Calculated properties

HSE gives GaN (wurtzite), Zn content 25% and Sn content 25% of cation sites (stress-free, Ga24Zn12Sn12N48 SQS supercell, one configuration) (remark: not checked against measurements) a thickness-mode electromechanical coupling coefficient kt² of 2.7 %.
r2SCAN+rVV10 gives ZnO (wurtzite), Na content 25% and Al content 25% of cation sites (stress-free, Zn24Na12Al12O48 SQS supercell, one configuration) (remark: not checked against measurements) a thickness-mode electromechanical coupling coefficient kt² of 13.0 %.
r²SCAN gives GaN (wurtzite), Zn content 12.5% and Ge content 12.5% of cation sites (stress-free, Ga36Zn6Ge6N48 SQS supercell, one configuration) (remark: not checked against measurements) a thickness-mode electromechanical coupling coefficient kt² of 1.1 %.
DFT-LDA predicts that wurtzite Zn0.67Mg0.33O with Ge on 4.17% of the cation sites and compensating vacancies on 4.17% of the cation sites (stress-free, one quasi-random Zn28Mg16Ge2O48 cell) (remark: not checked against measurements) has a thickness-mode electromechanical coupling coefficient kt² of 17.0 %.
r²SCAN gives GaN (wurtzite), Be content 25% and Zr content 25% of cation sites (stress-free, Ga24Be12Zr12N48 SQS supercell, one configuration) (remark: not checked against measurements) a thickness-mode electromechanical coupling coefficient kt² of 6.5 %.
r2SCAN+rVV10 predicts that ZnO (wurtzite), Na content 16.7% and B content 16.7% of cation sites (stress-free, Zn32Na8B8O48 SQS supercell, one configuration) (remark: not checked against measurements) has a thickness-mode electromechanical coupling coefficient kt² of 13.0 %.
r²SCAN gives GaN (wurtzite), Zn content 25% and Ge content 25% of cation sites (stress-free, Ga24Zn12Ge12N48 SQS supercell, one configuration) (remark: not checked against measurements) a thickness-mode electromechanical coupling coefficient kt² of 1.0 %.
r²SCAN gives wurtzite ZnS with Cd on 16.7% of the cation sites (stress-free, one quasi-random Zn40Cd8S48 cell) (remark: not checked against measurements) a thickness-mode electromechanical coupling coefficient kt² of 0.5 %.